Simulation summary

At the HSE06 hybrid DFT level, an O vacancy with added H near the interface of amorphous Al2O3 on bixbyite In2O3(001) (5.2 Å into the amorphous Al2O3 from interface 1) (remark: one site in one model; one charge is only metastable; the passivant doesn't stay bonded at the defect; includes a wider rearrangement of the stack; this method missed its lab check) shows an ε(+3/+2) above E_V of bixbyite In2O3 of 6.09 eV and an ε(+3/+1) above E_V of bixbyite In2O3 of 3.66 eV.